The initial uptake of MoO2Br2 after the inhibitor butanethiol (100 Pa; a full layer wherever it stays) on bare TiN(100) vs. amorphous SiO₂ (4.1 OH nm⁻²) (precursor at 10 Pa) was studied in transition-state theory on r2SCAN+rVV10 (no better than guessing on published processes) (remark: this method missed its lab check on sticking probabilities; first steps on ideal surfaces, not a film's selectivity; one patch of a glass that a learned potential made; the limits are for a further step that takes 1 s or no time; the slab has a lower form; this approach missed its lab check on selectivity; uptake on TiN(100) is rough), where its lower limit of log10 of the uptake rate on TiN(100) over that on SiO₂ at 250 °C equals -10.4, its lower limit of log10 of the uptake rate on TiN(100) over that on SiO₂ at 400 °C equals -8.0, its lower limit of log10 of the uptake rate on TiN(100) over that on SiO₂ at 550 °C equals -7.2, its upper limit of the base-10 logarithm of the uptake rate on TiN(100) relative to SiO₂ at 250 °C equals -8.0, its upper limit of the base-10 logarithm of the uptake rate on TiN(100) relative to SiO₂ at 400 °C equals -6.1 and its upper limit of the base-10 logarithm of the uptake rate on TiN(100) relative to SiO₂ at 550 °C equals -5.6.